First-principles data

| crystal | space group | theory | result |
|---|---|---|---|
| SmRhIn | P-62m | r²SCAN | density 9.35 g/cm³; energy above competing phases 6 meV/atom; states at Fermi level 0.65 per eV per atom |
| GeAs4Se7 | P-3m1 | r2SCAN+rVV10 | density 5.60 g/cm³; energy above competing phases 59 meV/atom; cohesive energy 3.05 eV/atom |